{"compound": "La2PdTi3O10", "space_group": "I-4m2", "method": "SevenNet-0 (machine-learned potential)", "elastic constant C44 [GPa]": 34.47, "Poisson's ratio (Hill average)": 0.301, "longitudinal speed of sound in a polycrystal [km/s]": 5.577, "transverse speed of sound in a polycrystal [km/s]": 2.974, "elastic Debye temperature [K]": 424.7}
{"compound": "HfTiVN₃", "space_group": "I4mm, tetragonal", "system": "-1.2% biaxial strain in the (001) plane", "method": "PET-OMat-S (machine-learned potential)", "energy relative to the unstrained cell [meV/atom]": 5.779, "mean in-plane stress, positive in tension [GPa]": -7.813}